{"compound": "zinc(II) oxide (ZnO)", "system": "Sn(Zn)–Si(Zn) pair, q = +2", "method": "r²SCAN", "remark": "such values missed their lab check", "initial-state O 1s binding-energy shift from the perfect crystal (one atom 1.3 Å from the defect's centre) [eV]": 0.95, "initial-state O 1s binding-energy shift from the perfect crystal (one atom 1.9 Å from the defect's centre) [eV]": 1.78, "initial-state O 1s binding-energy shift from the perfect crystal (mean over 2 atoms 2.7 Å from the defect's centre) [eV]": 1.22, "initial-state O 1s binding-energy shift from the perfect crystal (mean over 2 atoms 2.9 Å from the defect's centre) [eV]": 1.62, "initial-state O 1s binding-energy shift from the perfect crystal (one atom 3.7 Å from the defect's centre) [eV]": 0.84, "initial-state O 1s binding-energy shift from the perfect crystal (one atom 4.7 Å from the defect's centre) [eV]": 0.76}
{"compound": "monoclinic zirconium oxide", "system": "C(O)–C(O) pair, O site (3 × Zr, 2.05–2.16 Å), q = +2", "method": "r²SCAN", "remark": "such values missed their lab check", "initial-state O 1s binding-energy shift from the perfect crystal (one atom 2.7 Å from the defect's centre, the 3rd highest in value of 3 sorts there) [eV]": 0.20, "initial-state O 1s binding-energy shift from the perfect crystal (one atom 2.7 Å from the defect's centre, the 2nd highest in value of 3 sorts there) [eV]": 0.32, "initial-state O 1s binding-energy shift from the perfect crystal (one atom 2.7 Å from the defect's centre, the highest in value of 3 sorts there) [eV]": 0.62, "initial-state O 1s binding-energy shift from the perfect crystal (one atom 2.9 Å from the defect's centre, the lower in value of 2 sorts there) [eV]": 0.23, "initial-state O 1s binding-energy shift from the perfect crystal (one atom 2.9 Å from the defect's centre, the higher in value of 2 sorts there) [eV]": 0.37, "initial-state O 1s binding-energy shift from the perfect crystal (one atom 3.2 Å from the defect's centre, the 3rd highest in value of 3 sorts there) [eV]": 0.28}
{"compound": "InGaZnO4", "space_group": "P2/m", "system": "interstitial O next to interstitial O, Ga and Zn ordered in rows, charge -2, on the O site with 2 Ga at 1.89 to 1.90 Å and 2 Zn at 1.99 to 2.34 Å", "method": "r²SCAN", "remark": "such values missed their lab check", "initial-state O 1s binding-energy shift from the perfect crystal (one atom 3.0 Å from the defect's centre, the lower in value of 2 sorts there) [eV]": -0.89, "initial-state O 1s binding-energy shift from the perfect crystal (one atom 3.0 Å from the defect's centre, the higher in value of 2 sorts there) [eV]": -0.59, "initial-state O 1s binding-energy shift from the perfect crystal (one atom 3.1 Å from the defect's centre) [eV]": -1.25, "initial-state O 1s binding-energy shift from the perfect crystal (one atom 3.2 Å from the defect's centre) [eV]": -1.27, "initial-state O 1s binding-energy shift from the perfect crystal (one atom 3.7 Å from the defect's centre) [eV]": -1.04, "initial-state O 1s binding-energy shift from the perfect crystal (one atom 3.9 Å from the defect's centre) [eV]": -0.78}
{"compound": "alpha-quartz silicon dioxide", "system": "S(O)–Ga(Si) pair, q = +1", "method": "r²SCAN", "remark": "such values missed their lab check", "initial-state O 1s binding-energy shift from the perfect crystal (one atom 1.9 Å from the defect's centre) [eV]": 2.43, "initial-state O 1s binding-energy shift from the perfect crystal (one atom 2.2 Å from the defect's centre, the lower in value of 2 sorts there) [eV]": 0.33, "initial-state O 1s binding-energy shift from the perfect crystal (one atom 2.2 Å from the defect's centre, the higher in value of 2 sorts there) [eV]": 0.44, "initial-state Si 2p binding-energy shift from the perfect crystal (one atom 2.8 Å from the defect's centre) [eV]": 1.67, "initial-state O 1s binding-energy shift from the perfect crystal (one atom 3.0 Å from the defect's centre) [eV]": 2.60, "initial-state O 1s binding-energy shift from the perfect crystal (one atom 3.1 Å from the defect's centre) [eV]": 1.79}
{"compound": "alpha-aluminium oxide", "system": "point defect C(O), q = +2", "method": "r²SCAN", "remark": "such values missed their lab check", "initial-state O 1s binding-energy shift from the perfect crystal (one atom 1.9 Å from the defect's centre) [eV]": 2.77, "initial-state O 1s binding-energy shift from the perfect crystal (one atom 2.0 Å from the defect's centre) [eV]": 2.73, "initial-state O 1s binding-energy shift from the perfect crystal (one atom 2.6 Å from the defect's centre, the lower in value of 2 sorts there) [eV]": 0.80, "initial-state O 1s binding-energy shift from the perfect crystal (one atom 2.6 Å from the defect's centre, the higher in value of 2 sorts there) [eV]": 0.98, "initial-state O 1s binding-energy shift from the perfect crystal (one atom 2.8 Å from the defect's centre, the 3rd highest in value of 3 sorts there) [eV]": 0.38, "initial-state O 1s binding-energy shift from the perfect crystal (one atom 2.8 Å from the defect's centre, the 2nd highest in value of 3 sorts there) [eV]": 0.49}
{"compound": "bixbyite indium sesquioxide", "system": "point defect Oᵢ, q = 0", "method": "r²SCAN", "remark": "such values missed their lab check", "initial-state O 1s binding-energy shift from the perfect crystal (one atom 2.9 Å from the defect's centre, the higher in value of 2 sorts there) [eV]": -0.02, "initial-state O 1s binding-energy shift from the perfect crystal (one atom 3.1 Å from the defect's centre) [eV]": 0.21, "initial-state O 1s binding-energy shift from the perfect crystal (one atom 3.6 Å from the defect's centre) [eV]": 0.03, "initial-state O 1s binding-energy shift from the perfect crystal (one atom 4.1 Å from the defect's centre) [eV]": 0.21, "initial-state O 1s binding-energy shift from the perfect crystal (one atom 5.3 Å from the defect's centre) [eV]": 0.16}
{"compound": "monoclinic hafnium dioxide", "space_group": "P2₁/c, monoclinic", "system": "point defect Tiᵢ, q = +4", "method": "r²SCAN", "remark": "such values missed their lab check", "initial-state O 1s binding-energy shift from the perfect crystal (one atom 3.0 Å from the defect's centre, the lower in value of 2 sorts there) [eV]": 0.81, "initial-state O 1s binding-energy shift from the perfect crystal (one atom 3.0 Å from the defect's centre, the higher in value of 2 sorts there) [eV]": 0.88, "initial-state O 1s binding-energy shift from the perfect crystal (one atom 3.3 Å from the defect's centre) [eV]": 0.79, "initial-state O 1s binding-energy shift from the perfect crystal (one atom 3.4 Å from the defect's centre) [eV]": 0.80, "initial-state O 1s binding-energy shift from the perfect crystal (one atom 3.8 Å from the defect's centre) [eV]": 1.23, "initial-state O 1s binding-energy shift from the perfect crystal (one atom 3.9 Å from the defect's centre) [eV]": 1.21}
{"compound": "ordered Hf₀.₅Zr₀.₅O₂", "space_group": "Pc, monoclinic", "system": "F(O)–C(O) pair, polar orthorhombic phase, Hf and Zr in alternate (001) planes, charge +1, on the O site with 2 Zr at 2.04 to 2.16 Å and 1 Hf at 2.13 Å and the O site with 2 Hf at 2.04 to 2.13 Å and 1 Zr at 2.17 Å", "method": "r²SCAN", "remark": "such values missed their lab check", "initial-state O 1s binding-energy shift from the perfect crystal (one atom 3.8 Å from the defect's centre, the lower in value of 2 sorts there) [eV]": 0.13, "initial-state O 1s binding-energy shift from the perfect crystal (one atom 3.8 Å from the defect's centre, the higher in value of 2 sorts there) [eV]": 0.34, "initial-state O 1s binding-energy shift from the perfect crystal (one atom 4.0 Å from the defect's centre) [eV]": 0.07, "initial-state O 1s binding-energy shift from the perfect crystal (one atom 5.0 Å from the defect's centre) [eV]": 0.34, "initial-state O 1s binding-energy shift from the perfect crystal (one atom 5.6 Å from the defect's centre) [eV]": 0.34}
{"compound": "HfSiO4", "space_group": "I41/amd", "system": "interstitial H, charge +1", "method": "r²SCAN", "remark": "such values missed their lab check", "initial-state O 1s binding-energy shift from the perfect crystal (one atom 1.0 Å from the defect's centre) [eV]": 2.37, "initial-state O 1s binding-energy shift from the perfect crystal (one atom 1.9 Å from the defect's centre) [eV]": 0.59, "initial-state O 1s binding-energy shift from the perfect crystal (mean over 2 atoms 2.3 Å from the defect's centre) [eV]": 0.38, "initial-state O 1s binding-energy shift from the perfect crystal (one atom 2.4 Å from the defect's centre) [eV]": 0.31, "initial-state O 1s binding-energy shift from the perfect crystal (one atom 2.5 Å from the defect's centre) [eV]": 0.47, "initial-state O 1s binding-energy shift from the perfect crystal (one atom 2.9 Å from the defect's centre, the lower in value of 2 sorts there) [eV]": 0.36}
{"compound": "wurtzite beryllia", "space_group": "P6₃mc, hexagonal", "system": "Hᵢ–V(Be) pair, q = -1", "method": "r²SCAN", "remark": "such values missed their lab check", "initial-state O 1s binding-energy shift from the perfect crystal (one atom 1.3 Å from the defect's centre) [eV]": 0.66, "initial-state O 1s binding-energy shift from the perfect crystal (mean over 3 atoms 1.9 Å from the defect's centre) [eV]": -1.98, "initial-state O 1s binding-energy shift from the perfect crystal (one atom 2.6 Å from the defect's centre) [eV]": -0.62}
{"compound": "tetragonal SrTiO3", "space_group": "I4/mcm", "system": "vacancy of O next to a vacancy of Ti, charge -2, on the O site with 2 Ti at 1.96 Å and 4 Sr at 2.67 to 2.85 Å", "method": "r²SCAN", "remark": "such values missed their lab check", "initial-state O 1s binding-energy shift from the perfect crystal (one atom 3.4 Å from the defect's centre) [eV]": 0.10, "initial-state O 1s binding-energy shift from the perfect crystal (one atom 4.8 Å from the defect's centre) [eV]": 0.77}
{"compound": "β-gallia", "system": "point defect Mo(Ga), Ga site (4 × O, 1.84–1.87 Å), q = +3", "method": "r²SCAN", "remark": "such values missed their lab check", "initial-state O 1s binding-energy shift from the perfect crystal (one atom 1.8 Å from the defect's centre, the 3rd highest in value of 3 sorts there) [eV]": 2.60, "initial-state O 1s binding-energy shift from the perfect crystal (mean over 2 atoms 1.8 Å from the defect's centre, the 2nd highest in value of 3 sorts there) [eV]": 2.84, "initial-state O 1s binding-energy shift from the perfect crystal (one atom 1.8 Å from the defect's centre, the highest in value of 3 sorts there) [eV]": 3.15, "initial-state O 1s binding-energy shift from the perfect crystal (one atom 2.9 Å from the defect's centre) [eV]": 1.30, "initial-state O 1s binding-energy shift from the perfect crystal (mean over 2 atoms 3.3 Å from the defect's centre) [eV]": 1.00, "initial-state O 1s binding-energy shift from the perfect crystal (mean over 2 atoms 3.4 Å from the defect's centre, the lower in value of 2 sorts there) [eV]": 0.92}